Simulation summary

We ran HSE on CsLiBr2 (P4/nmm) and found that its calculated lowest direct bandgap is 5.84 eV and its calculated band gap in the presence of spin-orbit coupling is 5.51 eV.
When ordered Cs0.2Rb0.8F (#12) is calculated with HSE, the calculated lowest direct bandgap is 7.67 eV and the calculated band gap in the presence of spin-orbit coupling is 7.49 eV.
When K2SeBr2F4 (#139) is calculated with HSE, the calculated lowest direct bandgap is 2.64 eV and the calculated band gap in the presence of spin-orbit coupling is 2.59 eV.
When σ-Ni2P2O7 is calculated with HSE, the calculated lowest direct bandgap is 5.54 eV.
We ran HSE on thallium manganese uranium chloride (Tl2MnUCl8) (#10) and found that its calculated lowest direct bandgap is 2.70 eV.
We ran HSE on La3AgO6 (P2/m) and found that its calculated lowest direct bandgap is 2.62 eV and its calculated band gap in the presence of spin-orbit coupling is 2.47 eV.
When barium tantalum oxide (Ba2Ta2O7) (#74) is calculated with r²SCAN, the calculated lowest direct bandgap is 3.69 eV and the calculated band gap in the presence of spin-orbit coupling is 3.35 eV.
When C12H18MoS6 (#2) is calculated with HSE, the calculated lowest direct bandgap is 1.71 eV and the calculated band gap in the presence of spin-orbit coupling is 1.71 eV.
When thallium cadmium vanadium fluoride (TlCdVF6) (#74) is calculated with HSE, the calculated lowest direct bandgap is 3.65 eV and the calculated band gap in the presence of spin-orbit coupling is 3.64 eV.
When barium strontium manganese sulfide (BaSrMnS3) (#63) is calculated with r2SCAN+rVV10, the calculated lowest direct bandgap is 1.89 eV.
We ran HSE on Y2S6O21 (#2) and found that its calculated lowest direct bandgap is 7.42 eV and its calculated band gap in the presence of spin-orbit coupling is 7.39 eV.
When GeIrTe (P21) is calculated with r²SCAN, the calculated lowest direct bandgap is 0.96 eV and the calculated band gap in the presence of spin-orbit coupling is 0.58 eV.
When C24H22Mn3N28 (C2) is calculated with HSE, the calculated lowest direct bandgap is 1.82 eV.
When Sr4SBr6 (#137) is calculated with HSE, the calculated lowest direct bandgap is 4.96 eV and the calculated band gap in the presence of spin-orbit coupling is 4.93 eV.
When TiRb2Br2Cl4 (#139) is calculated with HSE, the calculated lowest direct bandgap is 2.98 eV, the calculated band gap in the presence of spin-orbit coupling is 2.83 eV and the calculated lowest direct bandgap including spin-orbit interaction is 2.86 eV.
We ran HSE on MoLaO4Cl (#12) and found that its calculated lowest direct bandgap is 4.50 eV and its calculated band gap in the presence of spin-orbit coupling is 4.13 eV.